Simulation summary

crystal  space group  system  theory  remark  result
Cs3CdH5  I4/mcm  electron transport  r2SCAN+SOC  -  300 K Seebeck coefficient when doped to 1e+18 carriers per cubic centimeter -575 μV/K; 300 K Seebeck coefficient when doped to 1e+19 carriers per cubic centimeter -378 μV/K; 300 K Seebeck coefficient when doped to 1e+20 carriers per cubic centimeter -188 μV/K; 300 K Seebeck coefficient when doped to 1e+21 carriers per cubic centimeter -51 μV/K
normal spinel magnesium orthostannate  -  p-type transport  HSE06+SOC  -  300 K Seebeck coefficient when doped to 1e+18 carriers per cubic centimeter 724 μV/K; 300 K Seebeck coefficient when doped to 1e+19 carriers per cubic centimeter 526 μV/K; 300 K Seebeck coefficient when doped to 1e+20 carriers per cubic centimeter 330 μV/K; 300 K Seebeck coefficient when doped to 1e+21 carriers per cubic centimeter 149 μV/K
MgCd4O5  I-4  electron transport  HSE06+SOC  -  300 K Seebeck coefficient when doped to 1e+18 carriers per cubic centimeter -304 μV/K; 300 K Seebeck coefficient when doped to 1e+19 carriers per cubic centimeter -129 μV/K; 300 K Seebeck coefficient when doped to 1e+20 carriers per cubic centimeter -35 μV/K
Zr3Ni4Ge4  Immm  p-type transport  r2SCAN+SOC  The undoped crystal's own electrons and holes change the coefficient by 10 μV/K or more up to 10²⁰ per cm³ at 300 K, up to 10²¹ at 600 K and up to 10²¹ at 900 K, and the second set's often at heavier doping and lower temperature too. Those values hang on the overlap, and on giving electrons and holes the same relaxation time. HSE06 gives these bands no gap  300 K Seebeck coefficient when doped to 1e+18 carriers per cubic centimeter 11 μV/K; 300 K Seebeck coefficient when doped to 1e+19 carriers per cubic centimeter 11 μV/K; 300 K Seebeck coefficient when doped to 1e+20 carriers per cubic centimeter 13 μV/K; 300 K Seebeck coefficient when doped to 1e+21 carriers per cubic centimeter 20 μV/K
4H-aluminum nitride  -  electron transport  r2SCAN+SOC  -  300 K Seebeck coefficient when doped to 1e+18 carriers per cubic centimeter -484 μV/K; 300 K Seebeck coefficient when doped to 1e+19 carriers per cubic centimeter -289 μV/K; 300 K Seebeck coefficient when doped to 1e+20 carriers per cubic centimeter -116 μV/K; 300 K Seebeck coefficient when doped to 1e+21 carriers per cubic centimeter -35 μV/K
Zn(OH)F  Pnma  electrons  r2SCAN+SOC  -  300 K Seebeck coefficient when doped to 1e+18 carriers per cubic centimeter -379 μV/K; 300 K Seebeck coefficient when doped to 1e+19 carriers per cubic centimeter -190 μV/K; 300 K Seebeck coefficient when doped to 1e+20 carriers per cubic centimeter -57 μV/K
zinc diphosphide (ZnP2)  Pna21  p-type transport  HSE06+SOC  -  300 K Seebeck coefficient when doped to 1e+18 carriers per cubic centimeter 558 μV/K; 300 K Seebeck coefficient when doped to 1e+19 carriers per cubic centimeter 363 μV/K; 300 K Seebeck coefficient when doped to 1e+20 carriers per cubic centimeter 192 μV/K; 300 K Seebeck coefficient when doped to 1e+21 carriers per cubic centimeter 88 μV/K
BaCa(O2)2  P-1  electron transport  r2SCAN+SOC  -  300 K Seebeck coefficient when doped to 1e+18 carriers per cubic centimeter -482 μV/K; 300 K Seebeck coefficient when doped to 1e+19 carriers per cubic centimeter -288 μV/K; 300 K Seebeck coefficient when doped to 1e+20 carriers per cubic centimeter -119 μV/K; 300 K Seebeck coefficient when doped to 1e+21 carriers per cubic centimeter -38 μV/K